Crystal & System & Functional & Remark & Initial-state contribution to the Ga 1s binding energy shift from the average over Ga atoms in the defect-free film [eV] & Initial-state Ga 1s core-level shift (CLS) from the same atom's binding energy in the pristine structure [eV] \\
\hline
Ga-Zn-O in the amorphous phase (Ga:Zn at. ratio 5:1) & Ga atom (neighbours O at 1.83, 1.83, 1.84 and 1.85 Å; nearest metal Ga at 3.03 Å; 2.19 Å from the defect) at an O vacancy (charge +2; the missing O was bonded to 3 Ga; nearest metals Ga at 2.0 Å, Ga at 2.2 Å, Ga at 2.2 Å, Ga at 3.1 Å and Ga at 3.6 Å) & r²SCAN & not checked against measurements; a learned potential made the glass; without the cell's charged background, about 0.2 eV higher per unit of positive charge; with the core hole its sign may differ & 0.55 & 0.81 \\
In-Ga-O in the amorphous phase (In:Ga at. ratio 1:5) & Ga atom (bonded to 4 O; 3.86 Å from the defect) at interstitial H (charge -1; as H on metal; nearest metals Ga at 1.6 Å, In at 2.1 Å, Ga at 3.0 Å, Ga at 3.0 Å and Ga at 3.3 Å) & r²SCAN & not checked against measurements; a learned potential made the glass; usually not the lowest form at this charge; without the cell's charged background, about 0.2 eV higher per unit of positive charge; with the core hole its sign may differ & -0.03 & -0.05 \\
a-InGaZnO (In:Ga:Zn = 1:4:1) & Ga atom (bonded to 4 O; 2.76 Å from the defect) at an O vacancy holding two H (charge +2; as one H on metal and a hydroxyl; the missing O was bonded to 3 Ga; nearest metals Ga at 1.5 Å, Zn at 2.9 Å, Ga at 3.0 Å, Ga at 3.0 Å and Ga at 3.0 Å) & r²SCAN & not checked against measurements; a learned potential made the glass; includes a lasting rearrangement of the glass; without the cell's charged background, about 0.2 eV higher per unit of positive charge; with the core hole its sign may differ & 0.41 & 0.27 \\
a-InGaZnO (In:Ga:Zn = 2:3:1) & Ga atom (bonded to 4 O; to 5 O without the defect; 3.93 Å from the defect) at interstitial H (charge -1; as H on metal; nearest metals In at 1.8 Å, Zn at 1.9 Å, Ga at 2.3 Å, In at 2.6 Å and In at 3.5 Å) & r²SCAN & not checked against measurements; a learned potential made the glass; usually not the lowest form at this charge; includes a lasting rearrangement of the glass; without the cell's charged background, about 0.2 eV higher per unit of positive charge; with the core hole its sign may differ & 0.12 & 0.01 \\
a-InGaZnO (In:Ga:Zn = 1:3:2) & Ga atom (bonded to 5 O; 3.31 Å from the defect) at interstitial H (charge -1; as H on metal; nearest metals Ga at 1.6 Å, Zn at 1.8 Å, Ga at 3.1 Å, In at 3.2 Å and Ga at 3.3 Å) & r²SCAN & not checked against measurements; a learned potential made the glass; usually not the lowest form at this charge; without the cell's charged background, about 0.2 eV higher per unit of positive charge; with the core hole its sign may differ & 0.06 & 0.12 \\